Simulation summary

At the binary-encounter-Bethe (BEB) theory on G0W0 levels//ωB97X-D3(BJ) level, gaseous BH(NH2)2 (name: diaminoborane) (remark: not checked against measurements) shows an electron energy at the peak of the ionization cross section of 76 eV.
According to binary-encounter-Bethe (BEB) theory on G0W0 levels//ωB97X-D3(BJ), gaseous InEtCl2 (name: dichloro(ethyl)indium) (remark: not checked against measurements) has an electron energy at the peak of the ionization cross section of 72 eV.
At the binary-encounter-Bethe (BEB) theory on G0W0 levels//ωB97X-D3(BJ) level, gaseous CF3CH2 (name: 2,2,2-trifluoroethyl radical) (remark: not checked against measurements) shows an electron energy at the peak of the ionization cross section of 106 eV.
At the binary-encounter-Bethe (BEB) theory on G0W0 levels//ωB97X-D3(BJ) level, gaseous GeH(NH2)3 (name: triaminogermane) (remark: not checked against measurements) shows an electron energy at the peak of the ionization cross section of 73 eV.
At the binary-encounter-Bethe (BEB) theory on G0W0 levels//ωB97X-D3(BJ) level, gaseous GeCl2(NH2)2 (name: diaminodichlorogermane) (remark: not checked against measurements) shows an electron energy at the peak of the ionization cross section of 71 eV.
At the binary-encounter-Bethe (BEB) theory on G0W0 levels//ωB97X-D3(BJ) level, gaseous BF(NH2) (name: amidofluoroboron) (remark: not checked against measurements) shows an electron energy at the peak of the ionization cross section of 88 eV.
According to binary-encounter-Bethe (BEB) theory on G0W0 levels//ωB97X-D3(BJ), gaseous Al(O2CH) (name: (formato)aluminium) (remark: not checked against measurements) has an electron energy at the peak of the ionization cross section of 76 eV.
At the binary-encounter-Bethe (BEB) theory on G0W0 levels//ωB97X-D3(BJ) level, gaseous Zn(NHMe) (name: (methylamido)zinc) (remark: not checked against measurements) shows an electron energy at the peak of the ionization cross section of 78 eV.
At the binary-encounter-Bethe (BEB) theory on G0W0 levels//ωB97X-D3(BJ) level, gaseous Si(tBu)F3 (name: (tert-butyl)trifluorosilane) (remark: not checked against measurements) shows an electron energy at the peak of the ionization cross section of 88 eV.
At the binary-encounter-Bethe (BEB) theory on G0W0 levels//ωB97X-D3(BJ) level, gaseous F2 (name: fluorine) (remark: not checked against measurements) shows an electron energy at the peak of the ionization cross section of 125 eV.
According to binary-encounter-Bethe (BEB) theory on Hartree-Fock orbitals with an ωB97M-V threshold, gaseous BMe2(dmp) (name: (3-dimethylaminopropyl)dimethylborane) (remark: not checked against measurements) has an electron energy at the peak of the ionization cross section of 75 eV.
According to binary-encounter-Bethe (BEB) theory on G0W0 levels//ωB97X-D3(BJ), gaseous NC4H8 (name: the neutral radical of the pyrrolidino ligand) (remark: not checked against measurements) has an electron energy at the peak of the ionization cross section of 75 eV.
At the binary-encounter-Bethe (BEB) theory on G0W0 levels//ωB97X-D3(BJ) level, gaseous SbCl5 (name: antimony pentachloride) (remark: not checked against measurements) shows an electron energy at the peak of the ionization cross section of 68 eV.
According to binary-encounter-Bethe (BEB) theory on G0W0 levels//ωB97X-D3(BJ), gaseous GeH2(NMe2)2 (name: bis(dimethylamino)germane) (remark: not checked against measurements) has an electron energy at the peak of the ionization cross section of 71 eV.
According to binary-encounter-Bethe (BEB) theory on G0W0 levels//ωB97X-D3(BJ), gaseous SiH3(tBu) (name: (tert-butyl)silane) (remark: not checked against measurements) has an electron energy at the peak of the ionization cross section of 69 eV.
At the binary-encounter-Bethe (BEB) theory on G0W0 levels//ωB97X-D3(BJ) level, gaseous In(C5Me5)Me2 (name: dimethyl(pentamethylcyclopentadienyl)indium) (remark: not checked against measurements) shows an electron energy at the peak of the ionization cross section of 70 eV.
At the binary-encounter-Bethe (BEB) theory on G0W0 levels//ωB97X-D3(BJ) level, gaseous Ga(OH) (name: hydroxogallium) (remark: not checked against measurements) shows an electron energy at the peak of the ionization cross section of 82 eV.
At the binary-encounter-Bethe (BEB) theory on G0W0 levels//ωB97X-D3(BJ) level, gaseous SiMe2I (name: iododimethylsilicon) (remark: not checked against measurements) shows an electron energy at the peak of the ionization cross section of 60 eV.
According to binary-encounter-Bethe (BEB) theory on G0W0 levels//ωB97X-D3(BJ), gaseous BCl2(AsH3) (name: (arsine)dichloroboron) (remark: not checked against measurements) has an electron energy at the peak of the ionization cross section of 62 eV.
According to binary-encounter-Bethe (BEB) theory on G0W0 levels//ωB97X-D3(BJ), gaseous SiEt3Cl (name: chlorotriethylsilane) (remark: not checked against measurements) has an electron energy at the peak of the ionization cross section of 70 eV.
At the binary-encounter-Bethe (BEB) theory on G0W0 levels//ωB97X-D3(BJ) level, gaseous SiMe2(OH)2 (name: dihydroxydimethylsilane) (remark: not checked against measurements) shows an electron energy at the peak of the ionization cross section of 79 eV.
According to binary-encounter-Bethe (BEB) theory on G0W0 levels//ωB97X-D3(BJ), gaseous Ge(SiCl3)Cl3 (name: trichloro(trichlorosilyl)germane) (remark: not checked against measurements) has an electron energy at the peak of the ionization cross section of 68 eV.
According to binary-encounter-Bethe (BEB) theory on G0W0 levels//ωB97X-D3(BJ), gaseous TeH(OMe) (name: hydrido(methoxo)tellurium) (remark: not checked against measurements) has an electron energy at the peak of the ionization cross section of 66 eV.
According to binary-encounter-Bethe (BEB) theory on G0W0 levels//ωB97X-D3(BJ), gaseous Si(OH)2(OMe) (name: dihydroxo(methoxo)silicon) (remark: not checked against measurements) has an electron energy at the peak of the ionization cross section of 84 eV.
According to binary-encounter-Bethe (BEB) theory on G0W0 levels//ωB97X-D3(BJ), gaseous SiH2F(NsBu2) (name: (di-sec-butylamino)fluorosilane) (remark: not checked against measurements) has an electron energy at the peak of the ionization cross section of 76 eV.